DFT results

* monoclinic Pd₇Fe₅ in C2/m, No. 12: r2SCAN meta-GGA formation energy -0.1 eV/atom
* tetragonal In₄Au₃Sr in P4/mmm, No. 123: r2SCAN meta-GGA volume 24 Å³/atom
* Sm2Cu(SO4)2(TeO3)2 in P-1: r2SCAN meta-GGA net moment without 4f moments 0.00 μB per formula unit
* tetragonal Ru₂SrP₂ in I4/mmm, No. 139: r2SCAN meta-GGA plasma frequency 3.80 eV, rms Fermi velocity 5.72 ×10⁵ m/s, resistivity times mean free path 20.4 ×10⁻¹⁶ Ω m², lowest plasma frequency 3.39 eV, highest plasma frequency 3.99 eV, resistivity times mean free path along best axis 18.9 ×10⁻¹⁶ Ω m²
* triclinic AuTeBr₈ in P1̄, No. 2: r2SCAN+rVV10 shifted to the HSE06 gap refractive index at long wavelengths 2.42, electronic permittivity 5.85, refractive index at 589 nm 2.78, birefringence at long wavelengths 0.321, birefringence at 589 nm 0.550, onset of direct absorption at 1 per μm 1.84 eV
* triclinic NpFeZn₂O₆ in P1̄, No. 2: r2SCAN+U hole mass (at 20° from [110]) 3.8 m_e, hole mass (at 20° from [011]) 8.4 m_e, hole mass (at 29° from a) 14 m_e
* monoclinic VNd₃O₄Se₃ in Pm, No. 6: r2SCAN meta-GGA electron density of states mass 2.4 m_e, effective density of conduction states at 300 K 9.5e+19 per cm³, distance to the next conduction band of its spin 0.02 eV, distance to the conduction bottom of the other spin 0.30 eV, hole mass 5.5 m_e, hole density of states mass 5.3 m_e
* cubic CdRhDy₄ in F4̄3m, No. 216: r2SCAN meta-GGA elastic constant (C11) 103 GPa, elastic constant (C12) 43.6 GPa, elastic constant (C44) 28.9 GPa
* Ca2RhSn8 in P4/mmm, 119Sn Mössbauer spectrum: r2SCAN meta-GGA mean isomer shift against CaSnO3 or SnO2 2.45 mm/s
* AgGa5Al4 in C2/m: r2SCAN meta-GGA calculated band gap 0.0 eV
* monoclinic ReCuBr₆ in C2/m, No. 12: r2SCAN+rVV10 formation energy -0.4 eV/atom
* CaLa4As5 in Immm: r2SCAN+rVV10 mean Bader charge (Ca) 1.45 e, mean Bader charge (La) 1.66 e, mean Bader charge (As) -1.62 e
* Mn5In3O12 in P1: HSE06 hybrid DFT sizes of the largest moments within atomic spheres (Mn) 4.18 μB
* C30H36N2O2 in P-1: r2SCAN+rVV10 electron mass (at 7° from the normal to the ac plane) 2.1 m_e, electron mass (at 6° from a) 3.1 m_e
* rhombohedral ScTlLi₂Cl₆ in R3̄, No. 148: r2SCAN+rVV10 distance to the next valence band 0.45 eV
* monoclinic Sn₂MnO₂Br₂ in C2/m, No. 12: HSE06 hybrid DFT calculated least direct gap 2.93 eV, calculated band gap with spin-orbit coupling 2.74 eV
* orthorhombic MgSrBaAs₂ in Cmc2₁, No. 36: r2SCAN+rVV10 electron mass (along a) 0.18 m_e, electron mass (along c) 0.71 m_e, electron mass (along b) 0.93 m_e
* Zr6AgTe2 in P-62m: r2SCAN meta-GGA formation energy -0.5 eV/atom
* Nd(NH2SO3)3·2H2O in P-1: r2SCAN+rVV10 elastic constant (C45) -2.5 GPa, elastic constant (C46) 0.6 GPa, elastic constant (C56) -5.1 GPa
* monoclinic Bi₂KRbS₄ in C2, No. 5: r2SCAN+rVV10 mean electron effective mass 0.49 m_e
* NaGaO2 in Pna21: r2SCAN shifted to the HSE06 gap refractive index at long wavelengths 1.66, electronic permittivity 2.76, refractive index at 589 nm 1.69, birefringence at long wavelengths 0.007, birefringence at 589 nm 0.008, Abbe number 37
* tetragonal Ga₂Rh₂Y in P4/nmm, No. 129: r2SCAN meta-GGA mean Bader charge (Y) 1.83 e, mean Bader charge (Rh) -1.12 e, mean Bader charge (Ga) 0.21 e
* triclinic Na₂CoSe₂O₈ in P1̄, No. 2: r2SCAN+U hole mass (along a) 2.6 m_e, hole mass (at 4° from [01−1]) 19 m_e
* hexagonal MgYSi in P6̄2m, No. 189: r2SCAN meta-GGA plasma frequency 1.92 eV, rms Fermi velocity 2.84 ×10⁵ m/s, resistivity times mean free path 42.7 ×10⁻¹⁶ Ω m², lowest plasma frequency 1.55 eV, highest plasma frequency 2.49 eV, resistivity times mean free path along best axis 28.9 ×10⁻¹⁶ Ω m²